{"formula": "H5K3O14P4", "sg": "#15", "case": "(100) surface plane, half a plane of H termination above O", "xc": "r2SCAN", "specific surface energy [J/m²]": 0.24}
{"formula": "CuLu2O14S2Te2", "sg": "#2", "case": "(01-1) surface plane, O termination above O, half a plane of S, O, O and Lu", "xc": "r2SCAN", "specific surface energy [J/m²]": 0.51}